{"formula": "hexagonal AlZn₂Na₂As₃", "sg": "P6₃mc, no. 186", "xc": "DFT (PBE)", "computed E_gap [eV]": 0.43}